Simulation summary

| formula | space group | method | remark | enthalpy of mixing ΔH_mix from the R-3m end members MnS2 and MoS2 [meV atom⁻¹] |
|---|---|---|---|---|
| MnMo3S8 | R-3m | r2SCAN+rVV10 | doubtful: the cell and its end members may not have kept one structure | 56.19 |